Simulation summary

With v2-sregTM, we obtain for CdCu2S2SnTe2 (space group Fmm2, #42) (under an applied pressure of 0.5 GPa) a DOS within ~0.2 eV of EF of 0.044 states/eV per atom.